{"compound": "Mg2Zr5O12 (magnesium zirconium oxide)", "space_group": "P-1", "method": "r2SCAN", "r2SCAN high-frequency relative permittivity": 4.36}
{"compound": "In2S3 (indium sulfide)", "space_group": "I41md", "method": "r2SCAN", "r2SCAN high-frequency relative permittivity": 4.44, "measured": "In2S3 (β, I41/amd): electronic permittivity 6.5 (300 K, n-type)"}